Relaxed structures from a DFT study of an O vacancy near the interface of Al2O3 on Ge(001)

They can include metastable forms and reference structures, such as a clean host or a free molecule. Learned potentials proposed many of the starting structures, and made any amorphous part.

A periodic cell (Al52Ge96H4O89, charge -2), relaxed in r2SCAN:
241
Lattice="11.3521 0 0 0 11.3521 0 0.9681 0.4424 29.8057" pbc="T T T"
O 8.536 8.751 0.094
Ge 2.25 1.956 0.516
Ge 4.993 10.5 0.495
Ge 7.395 1.435 0.712
Ge 10.604 4.774 0.776
Ge 1.073 6.476 0.822
Ge 7.477 7.424 0.838
Ge 9.884 9.72 0.908
Ge 5.746 2.967 1.71
Ge 3.109 5.54 1.792
Ge 3.215 0.162 1.91
Ge 0.309 2.852 1.867
Ge 5.816 8.719 2.017
Ge 8.812 5.761 2.085
Ge 0.201 8.4 2.092
Ge 8.724 0.066 2.205
Ge 7.215 4.313 3.271
Ge 4.389 7.125 3.266
Ge 1.722 9.999 3.278
Ge 4.567 1.541 3.402
Ge 10.239 1.536 3.409
Ge 1.714 4.244 3.392
Ge 7.306 9.966 3.546
Ge 10.126 7.16 3.615
Ge 8.694 2.922 4.747
Ge 5.882 5.781 4.734
Ge 0.315 0.077 4.771
Ge 3.115 2.89 4.846
Ge 0.274 5.669 4.836
Ge 3.041 8.547 4.763
Ge 5.915 0.108 4.868
Ge 8.731 8.598 4.974
Ge 10.14 4.308 6.215
Ge 4.512 4.359 6.224
Ge 1.65 7.151 6.245
Ge 4.468 9.992 6.201
Ge 1.695 1.479 6.261
Ge 7.35 1.516 6.266
Ge 7.284 7.14 6.275
Ge 10.218 10.053 6.254
Ge 11.577 2.909 7.64
Ge 5.918 2.943 7.662
Ge 8.758 5.74 7.656
Ge 3.092 5.755 7.657
Ge 5.891 8.613 7.654
Ge 11.594 8.587 7.662
Ge 3.1 11.404 7.667
Ge 8.793 11.462 7.676
Ge 4.512 1.5 9.089
Ge 10.197 1.52 9.108
Ge 1.655 4.341 9.075
Ge 7.36 4.334 9.084
Ge 4.49 7.195 9.073
Ge 10.163 7.174 9.098
Ge 1.662 10.011 9.07
Ge 7.341 10.029 9.076
Ge 5.949 5.792 10.449
Ge 3.041 2.887 10.5
Ge 8.77 2.93 10.521
Ge 11.612 5.773 10.524
Ge 3.066 8.605 10.483
Ge 8.746 8.609 10.516
Ge 5.97 11.478 10.527
Ge 11.638 11.456 10.49
Ge 4.518 4.359 11.8
Ge 10.215 4.316 11.942
Ge 7.312 7.183 11.945
Ge 4.475 10.047 11.863
Ge 10.191 10.08 11.876
Ge 1.647 1.489 12.007
Ge 7.4 1.534 12.003
Ge 1.663 7.24 11.959
Ge 3.146 5.752 13.243
Ge 5.904 3.027 13.295
Ge 8.795 5.756 13.314
Ge 5.841 8.646 13.295
Ge 11.598 8.744 13.346
Ge 3.112 11.41 13.388
Ge 8.916 11.488 13.41
Ge 11.519 2.843 13.458
Ge 1.773 4.299 14.639
Ge 7.317 10.076 14.606
Ge 4.626 1.48 14.718
Ge 4.45 7.185 14.746
Ge 10.164 7.284 14.676
Ge 7.425 4.306 14.774
Ge 1.619 10.142 14.92
Ge 10.101 1.602 15.149
Ge 11.741 5.872 15.837
Ge 6.425 0.491 15.984
Ge 6.245 6.054 15.989
Ge 8.544 8.573 16.022
Ge 3.095 2.791 16.102
Ge 2.769 8.355 16.148
Ge 7.937 2.459 16.371
Ge 0.558 0.439 16.572
O 7.45 7.239 16.683
O 1.469 7.062 16.829
H 11.028 5.183 17.014
O 1.765 1.912 17.104
O 6.387 3.156 17.386
O 9.107 9.494 17.372
H 5.895 11.499 17.363
O 3.592 9.113 17.462
O 3.581 3.553 17.647
O 5.761 5.862 17.725
O 8.718 2.337 18.067
O 11.708 11.013 18.101
O 6.485 9.17 18.2
Al 5.253 4.233 18.399
Al 6.604 7.36 18.544
Al 1.855 3.159 18.58
Al 0.999 6.776 18.593
Al 4.789 9.191 18.687
O 1.699 5.108 18.821
Al 7.069 2.442 18.986
O 11.424 3.077 18.994
Al 8.359 9.384 18.984
O 5.792 1.313 19.23
O 1.284 8.343 19.2
O 10.762 6.224 19.338
O 8.147 7.589 19.391
Al 11.712 9.799 19.399
Al 9.878 2.237 19.55
O 5.067 7.701 19.586
O 6.626 3.986 19.733
O 4.378 4.789 19.832
O 10.074 9.178 19.834
O 4.47 10.426 19.912
Al 11.218 4.598 20.045
O 7.73 10.682 20.037
O 2.503 3.029 20.237
Al 6.045 11.315 20.207
Al 2.725 4.948 20.343
Al 9.801 7.453 20.331
O 8.123 1.918 20.363
O 10.277 0.724 20.58
O 9.785 3.763 20.695
O 1.372 10.73 20.703
Al 5.645 4.454 21.142
O 2.98 6.596 21.098
Al 3.115 10.519 21.084
O 1.079 4.991 21.293
Al 4.548 7.531 21.289
Al 8.54 0.342 21.373
Al 8.427 3.145 21.628
Al 11.637 0.474 21.678
O 5.681 6.155 21.694
O 11.194 7.408 21.725
O 8.806 6.992 21.813
Al 2.742 2.423 21.892
Al 1.42 6.638 21.94
O 3.484 0.692 22.009
O 3.527 9.036 21.994
O 6.312 11.571 21.975
O 4.584 3.33 22.067
O 6.287 8.548 22.091
O 7.277 4.24 22.347
Al 7.101 7.006 22.276
O 0.997 1.922 22.352
O 8.824 1.701 22.599
O 8.529 10.365 22.687
Al 4.952 0.648 23.049
Al 10.062 7.127 23.064
Al 6.793 9.885 23.126
O 11.305 10.929 23.184
O 2.605 3.285 23.519
O 1.748 6.723 23.599
Al 4.329 3.495 23.823
Al 3.866 9.132 23.753
O 5.142 10.42 23.837
O 7.438 6.473 23.941
Al 9.793 10.284 23.993
Al 0.935 2.715 24.105
Al 7.146 4.618 24.117
O 10.416 5.803 24.225
O 10.02 8.485 24.179
O 4.873 1.864 24.308
Al 8.889 1.874 24.317
O 4.488 7.64 24.275
O 10.325 2.925 24.442
O 5.334 4.817 24.511
O 7.408 2.815 24.604
Al 1.074 10.973 24.612
Al 0.807 5.949 24.741
O 2.614 10.066 24.65
O 7.163 9.15 24.836
O 9.053 11.601 25.005
O 1.346 1.282 25.123
O 0.898 4.269 25.22
Al 9.975 4.428 25.414
Al 4.912 6.413 25.378
Al 7.674 7.496 25.372
O 11.232 10.099 25.598
O 8.199 4.767 25.684
Al 10.726 8.301 25.955
Al 5.216 1.496 26.058
O 12.011 7.022 26.136
O 6.614 0.402 26.173
Al 6.457 10 26.292
Al 7.345 3.31 26.384
O 6.347 6.912 26.421
O 9.062 7.682 26.422
Al 3.275 10.188 26.392
O 3.763 0.613 26.459
O 3.689 5.973 26.562
O 2.799 3.152 26.722
Al 8.428 11.707 26.749
O 5.693 3.004 26.816
Al 2.199 1.482 26.932
O 8.544 2.177 26.923
O 4.908 9.61 26.936
Al 0.937 3.865 27.01
O 2.77 8.546 26.955
O 10.472 4.076 27.072
Al 2.114 6.901 27.266
O 7.954 9.998 27.326
O 1.728 10.984 27.259
Al 11.305 10.599 27.481
O 10.019 0.415 27.588
O 11.963 2.207 27.566
Al 3.493 4.5 27.552
O 10.74 8.935 27.672
Al 10.161 2.294 27.82
O 1.794 5.152 27.873
Al 9.01 8.711 27.985
Al 6.473 6.778 28.238
Al 3.873 8.583 28.444
O 6.582 5.133 28.776
O 2.692 1.35 28.916
O 8.003 7.521 28.89
H 5.615 10.394 28.942
O 2.463 7.386 28.974
O 5.205 7.638 28.975
Al 2.177 11.048 29.052
H 10.972 5.013 29.201
O 11.803 10.804 29.344
O 9.577 2.558 29.467
O 3.336 9.903 29.464
O 7.297 0.67 29.713
Ge 5.144 4.522 29.689

A periodic cell (Al52Ge96H4O89, charge -2), relaxed in r2SCAN:
241
Lattice="11.3521 0 0 0 11.3521 0 0.9681 0.4424 29.8057" pbc="T T T"
O 8.293 8.703 -0.002
Ge 2.269 2.094 0.369
Ge 4.921 10.536 0.453
Ge 4.763 4.814 0.641
Ge 7.4 1.381 0.683
Ge 6.663 6.642 0.732
Ge 10.478 4.673 0.84
Ge 9.638 9.566 0.757
Ge 0.878 6.412 0.951
Ge 3.164 0.267 1.867
Ge 0.298 2.789 1.871
Ge 5.895 2.938 1.883
Ge 5.783 8.642 1.865
Ge 8.63 5.732 2.017
Ge 2.942 5.677 2.068
Ge 11.385 8.422 2.072
Ge 8.692 11.325 2.16
Ge 1.642 10.036 3.22
Ge 4.512 1.54 3.429
Ge 10.181 1.488 3.388
Ge 7.264 4.298 3.43
Ge 4.339 7.266 3.372
Ge 1.613 4.17 3.474
Ge 7.219 9.905 3.47
Ge 9.979 7.137 3.562
Ge 5.879 0.073 4.838
Ge 8.712 2.878 4.825
Ge 0.174 5.684 4.822
Ge 5.833 5.805 4.772
Ge 2.95 8.641 4.811
Ge 0.261 11.418 4.773
Ge 3.087 2.881 4.905
Ge 8.651 8.592 4.956
Ge 1.578 7.163 6.233
Ge 4.428 10.027 6.234
Ge 10.164 10.035 6.244
Ge 1.649 1.46 6.281
Ge 7.313 1.469 6.273
Ge 10.129 4.302 6.26
Ge 4.477 4.373 6.254
Ge 7.245 7.149 6.306
Ge 5.902 2.938 7.663
Ge 11.571 2.912 7.671
Ge 8.732 5.745 7.676
Ge 3.045 5.779 7.66
Ge 5.856 8.626 7.674
Ge 11.546 8.591 7.672
Ge 3.072 11.423 7.703
Ge 8.766 11.445 7.691
Ge 4.497 1.514 9.11
Ge 10.178 1.516 9.115
Ge 7.344 4.328 9.093
Ge 1.643 4.351 9.096
Ge 4.461 7.205 9.083
Ge 10.142 7.175 9.121
Ge 1.638 10.007 9.078
Ge 7.322 10.028 9.099
Ge 3.045 2.912 10.521
Ge 8.765 2.934 10.53
Ge 5.936 5.799 10.45
Ge 11.607 5.784 10.546
Ge 3.052 8.614 10.497
Ge 8.737 8.615 10.536
Ge 5.963 11.49 10.543
Ge 11.631 11.462 10.496
Ge 4.521 4.374 11.82
Ge 4.473 10.053 11.874
Ge 10.203 10.079 11.886
Ge 1.651 1.494 12.009
Ge 7.407 1.54 12.015
Ge 10.213 4.321 11.952
Ge 1.673 7.245 11.979
Ge 7.308 7.186 11.951
Ge 5.921 3.044 13.302
Ge 3.165 5.771 13.272
Ge 8.804 5.772 13.322
Ge 5.849 8.655 13.306
Ge 11.624 8.755 13.362
Ge 3.126 11.425 13.399
Ge 8.937 11.492 13.409
Ge 11.54 2.859 13.463
Ge 7.346 10.077 14.603
Ge 4.657 1.489 14.72
Ge 1.793 4.309 14.657
Ge 10.192 7.294 14.68
Ge 7.426 4.335 14.776
Ge 4.481 7.196 14.778
Ge 1.652 10.148 14.941
Ge 10.137 1.599 15.143
Ge 11.762 5.884 15.858
Ge 6.468 0.501 15.975
Ge 6.287 6.086 16.04
Ge 8.569 8.569 16.023
Ge 3.135 2.8 16.105
Ge 2.809 8.366 16.183
Ge 7.983 2.488 16.337
Ge 0.607 0.453 16.588
O 7.538 7.216 16.674
O 1.496 7.077 16.838
H 11.051 5.195 17.033
O 1.825 1.913 17.111
O 6.461 3.247 17.344
H 5.928 11.46 17.331
O 9.126 9.491 17.372
O 3.626 9.071 17.522
O 3.627 3.573 17.646
O 5.78 5.914 17.773
O 8.797 2.395 18.014
O 11.763 11.016 18.108
O 6.482 9.109 18.238
Al 5.3 4.253 18.408
Al 1.934 3.185 18.594
Al 1.067 6.807 18.614
Al 6.585 7.35 18.709
Al 4.794 9.151 18.786
Al 7.162 2.503 18.936
O 1.774 5.146 18.853
O 11.502 3.112 18.965
Al 8.404 9.364 18.99
O 5.883 1.359 19.076
O 1.355 8.369 19.221
O 10.834 6.248 19.343
O 8.189 7.58 19.445
Al 11.776 9.82 19.43
Al 9.964 2.259 19.52
O 6.687 4.018 19.707
O 5.086 7.711 19.753
O 10.132 9.174 19.833
O 4.426 4.758 19.862
O 4.522 10.481 19.92
Al 11.31 4.625 20.039
O 7.778 10.708 19.967
Al 6.1 11.387 20.094
O 8.219 1.976 20.306
O 2.546 3.048 20.259
Al 9.884 7.458 20.35
Al 2.788 4.987 20.388
O 10.34 0.743 20.54
O 9.886 3.786 20.68
O 1.434 10.745 20.736
Al 5.715 4.423 21.141
Al 3.192 10.531 21.149
O 3.075 6.591 21.211
Al 8.516 0.394 21.333
O 1.138 5.021 21.315
Al 8.541 3.159 21.604
Al 4.623 7.559 21.559
Al 11.662 0.48 21.68
O 5.771 6.101 21.714
O 6.486 0.492 21.784
O 8.932 6.917 21.822
O 11.29 7.44 21.757
Al 2.774 2.395 21.889
O 3.578 0.733 21.994
Al 1.503 6.653 22.002
O 6.449 8.485 22.033
O 4.725 3.231 22.077
O 3.636 9.123 22.104
Al 7.222 6.924 22.23
O 7.381 4.232 22.316
O 1.044 1.91 22.382
O 8.948 1.719 22.566
O 8.607 10.382 22.621
Al 5.143 0.788 22.906
Al 10.167 7.099 23.087
Al 6.955 9.799 23.051
O 11.328 10.943 23.195
O 2.666 3.303 23.49
O 5.396 10.524 23.59
O 1.785 6.704 23.668
Al 4.386 3.451 23.805
O 7.519 6.415 23.915
O 4.574 7.55 23.872
Al 4.119 9.257 23.935
Al 9.832 10.262 23.976
Al 1.011 2.715 24.131
Al 7.199 4.591 24.07
O 10.059 8.46 24.193
O 4.886 1.825 24.333
Al 8.963 1.852 24.288
O 10.483 5.787 24.29
O 7.445 2.77 24.523
O 10.385 2.92 24.483
O 5.379 4.785 24.457
O 2.627 10.08 24.644
Al 1.099 10.979 24.614
O 7.319 9.087 24.714
Al 0.869 5.927 24.815
O 9.052 11.568 24.979
Al 4.886 6.424 25.14
O 1.425 1.283 25.152
O 1.017 4.245 25.27
Al 7.725 7.435 25.34
Al 9.999 4.417 25.45
O 11.254 10.087 25.602
O 8.209 4.714 25.68
O 4.835 9.497 25.855
Al 10.707 8.27 25.986
Al 6.485 9.98 26.044
Al 5.205 1.469 26.074
O 6.617 0.39 26.179
O 12.076 7.043 26.193
Al 7.365 3.224 26.275
O 6.26 6.918 26.265
O 3.693 6.043 26.403
O 9.067 7.585 26.437
Al 3.262 10.169 26.356
O 3.814 0.548 26.606
Al 8.422 11.661 26.732
O 5.727 3.004 26.789
O 2.945 3.137 26.82
O 8.584 2.157 26.856
Al 2.243 1.473 26.992
Al 1.049 3.882 27.06
O 10.546 4.107 27.097
O 2.837 8.626 27.186
O 7.88 9.909 27.242
Al 2.179 6.898 27.287
O 1.701 10.973 27.291
Al 3.738 4.563 27.494
Al 11.262 10.562 27.462
O 10.005 0.411 27.564
O 11.998 2.224 27.569
O 10.659 8.917 27.669
Al 10.184 2.292 27.786
O 1.986 5.152 27.89
Al 6.048 6.866 28.03
Al 8.903 8.617 28.06
O 5.239 5.267 28.575
O 7.717 7.277 28.697
Al 3.528 8.59 28.835
O 2.628 1.334 28.941
O 5.124 8.029 28.857
H 5.426 10.544 28.878
O 2.32 7.32 29.096
Al 2.021 11.081 29.103
H 11.047 4.987 29.184
O 11.668 10.788 29.328
O 9.516 2.579 29.414
O 7.218 0.715 29.666
O 3.106 9.961 29.766

A periodic cell (Al52Ge96H4O89, charge -2), relaxed in r2SCAN:
241
Lattice="11.3521 0 0 0 11.3521 0 0.9681 0.4424 29.8057" pbc="T T T"
Ge 3.949 3.881 0.386
Ge 4.915 10.55 0.434
Ge 2.121 1.971 0.594
Ge 7.401 1.398 0.677
Ge 10.472 4.724 0.819
Ge 7.242 7.285 0.762
Ge 9.745 9.556 0.838
Ge 0.913 6.4 0.93
Ge 5.91 2.989 1.821
Ge 3.222 0.227 1.94
Ge 0.212 2.868 1.946
Ge 2.959 5.56 1.958
Ge 5.701 8.722 1.958
Ge 8.702 5.765 2.099
Ge 0.116 8.381 2.12
Ge 8.672 11.317 2.148
Ge 4.343 7.143 3.311
Ge 1.668 10.021 3.26
Ge 10.173 1.439 3.407
Ge 4.574 1.579 3.444
Ge 7.242 4.323 3.403
Ge 1.605 4.21 3.51
Ge 7.218 9.93 3.521
Ge 10.039 7.152 3.639
Ge 8.717 2.892 4.787
Ge 5.845 5.795 4.778
Ge 2.997 8.582 4.768
Ge 0.283 11.408 4.791
Ge 5.887 0.097 4.885
Ge 3.091 2.886 4.9
Ge 0.191 5.681 4.898
Ge 8.656 8.599 4.983
Ge 4.434 9.99 6.228
Ge 1.664 1.455 6.286
Ge 7.334 1.5 6.284
Ge 10.118 4.278 6.28
Ge 4.48 4.372 6.263
Ge 7.247 7.142 6.317
Ge 1.612 7.171 6.256
Ge 10.172 10.041 6.266
Ge 5.906 2.942 7.674
Ge 11.587 2.911 7.668
Ge 8.736 5.737 7.679
Ge 3.057 5.776 7.676
Ge 5.867 8.625 7.68
Ge 11.558 8.591 7.682
Ge 3.085 11.407 7.689
Ge 8.772 11.459 7.7
Ge 4.501 1.503 9.106
Ge 10.19 1.521 9.123
Ge 1.646 4.343 9.101
Ge 7.344 4.332 9.107
Ge 4.47 7.205 9.096
Ge 10.147 7.167 9.119
Ge 1.644 10.013 9.087
Ge 7.325 10.03 9.1
Ge 3.046 2.9 10.518
Ge 8.767 2.933 10.536
Ge 5.935 5.797 10.467
Ge 11.615 5.784 10.539
Ge 3.05 8.613 10.506
Ge 8.742 8.615 10.527
Ge 5.971 11.494 10.54
Ge 11.63 11.462 10.508
Ge 4.514 4.362 11.825
Ge 4.473 10.061 11.873
Ge 10.189 10.077 11.89
Ge 1.649 1.498 12.019
Ge 7.399 1.536 12.022
Ge 10.218 4.325 11.951
Ge 1.658 7.238 11.984
Ge 7.312 7.193 11.953
Ge 5.923 3.047 13.301
Ge 3.16 5.768 13.257
Ge 8.801 5.77 13.315
Ge 5.848 8.659 13.3
Ge 11.614 8.761 13.351
Ge 3.12 11.424 13.399
Ge 8.93 11.496 13.413
Ge 11.527 2.858 13.468
Ge 1.788 4.311 14.646
Ge 7.331 10.084 14.61
Ge 4.649 1.496 14.717
Ge 10.18 7.294 14.669
Ge 7.44 4.32 14.778
Ge 4.472 7.193 14.758
Ge 1.627 10.154 14.93
Ge 10.131 1.586 15.157
Ge 11.752 5.884 15.836
Ge 6.454 0.513 15.979
Ge 6.279 6.076 15.994
Ge 8.57 8.579 16.015
Ge 3.134 2.819 16.1
Ge 2.791 8.369 16.146
Ge 7.99 2.471 16.352
Ge 0.614 0.466 16.58
O 7.493 7.245 16.7
O 1.479 7.08 16.826
H 11.041 5.2 17.018
O 1.822 1.941 17.125
H 5.913 11.505 17.348
O 6.432 3.184 17.372
O 9.143 9.493 17.367
O 3.612 9.113 17.471
O 3.622 3.592 17.643
O 5.782 5.885 17.729
O 8.767 2.363 18.058
O 11.739 11.031 18.104
O 6.512 9.17 18.204
Al 5.288 4.25 18.388
Al 1.903 3.185 18.573
Al 1.027 6.799 18.585
Al 6.63 7.365 18.56
Al 4.814 9.187 18.69
O 1.734 5.136 18.831
Al 7.118 2.477 18.964
O 11.471 3.103 18.981
Al 8.392 9.388 18.97
O 5.828 1.363 19.217
O 1.318 8.358 19.211
O 10.796 6.243 19.339
O 8.175 7.599 19.411
Al 11.743 9.815 19.392
Al 9.93 2.258 19.525
O 5.093 7.71 19.608
O 6.675 4.018 19.712
O 4.412 4.782 19.839
O 10.106 9.19 19.833
O 4.511 10.456 19.886
Al 11.27 4.619 20.035
O 7.772 10.711 19.99
O 2.532 3.051 20.238
Al 6.088 11.343 20.154
O 8.168 1.942 20.346
Al 2.763 4.976 20.347
Al 9.837 7.467 20.33
O 10.324 0.736 20.552
O 9.843 3.777 20.689
O 1.408 10.751 20.694
Al 5.689 4.447 21.123
O 3.033 6.609 21.127
Al 3.154 10.543 21.055
Al 8.582 0.363 21.324
O 1.116 5.018 21.3
Al 4.598 7.552 21.332
Al 8.492 3.151 21.613
Al 11.669 0.481 21.668
O 5.723 6.141 21.687
O 11.236 7.434 21.725
O 8.857 6.978 21.824
Al 2.773 2.418 21.871
Al 1.464 6.668 21.941
O 6.388 11.605 21.922
O 3.531 0.708 21.987
O 6.343 8.54 22.024
O 3.56 9.085 21.981
O 4.664 3.28 22.058
Al 7.146 6.994 22.243
O 7.333 4.243 22.315
O 1.034 1.919 22.358
O 8.918 1.7 22.571
O 8.585 10.363 22.622
Al 5.026 0.686 22.991
Al 6.85 9.886 23.036
Al 10.12 7.12 23.061
O 11.352 10.926 23.182
O 2.646 3.295 23.493
O 1.759 6.761 23.608
Al 3.931 9.194 23.737
Al 4.366 3.461 23.796
O 5.225 10.449 23.76
O 7.428 6.446 23.922
Al 9.824 10.265 23.932
O 4.536 7.627 24.042
Al 0.985 2.72 24.099
Al 7.167 4.606 24.068
O 10.463 5.8 24.239
O 10.05 8.479 24.177
O 4.883 1.836 24.319
Al 8.962 1.856 24.288
O 10.386 2.927 24.449
O 7.446 2.782 24.504
O 5.345 4.795 24.479
Al 1.112 10.968 24.618
O 7.24 9.114 24.737
O 2.656 10.062 24.677
Al 0.86 5.952 24.753
O 9.105 11.567 24.964
O 1.409 1.286 25.127
O 0.981 4.272 25.233
Al 4.864 6.433 25.201
Al 10.003 4.432 25.41
Al 7.628 7.454 25.353
O 11.291 10.069 25.609
O 8.212 4.726 25.651
Al 10.693 8.28 25.94
O 6.682 0.42 26.13
Al 5.242 1.469 26.062
O 12.015 7.038 26.146
Al 6.512 10.015 26.128
Al 7.393 3.221 26.254
O 3.558 6.083 26.324
O 6.237 6.866 26.367
O 9.025 7.585 26.395
Al 3.321 10.181 26.406
O 4.943 9.555 26.517
O 3.798 0.611 26.553
Al 8.478 11.673 26.705
O 8.64 2.159 26.797
O 5.78 2.97 26.789
O 2.91 3.174 26.765
Al 2.233 1.505 26.924
Al 1.007 3.906 27.026
O 10.526 4.116 27.069
O 2.743 8.628 27.154
Al 2.09 6.937 27.269
O 7.948 9.946 27.258
O 1.714 11.023 27.295
Al 3.625 4.637 27.378
Al 11.287 10.545 27.453
O 10.047 0.412 27.566
O 12.007 2.246 27.553
O 10.639 8.905 27.642
Al 10.199 2.297 27.773
O 1.916 5.176 27.875
Al 8.898 8.579 27.947
Al 6.023 6.799 28.157
O 5.059 5.172 28.446
O 7.722 7.309 28.805
Al 3.545 8.58 28.772
H 5.47 10.495 28.869
O 2.644 1.388 28.981
O 2.255 7.366 29.072
O 5.058 7.86 29.054
Al 2.053 11.106 29.085
H 10.975 4.983 29.189
O 11.699 10.728 29.332
O 9.518 2.572 29.39
O 7.233 0.71 29.661
O 3.164 9.984 29.685
O 9.341 8.997 29.801
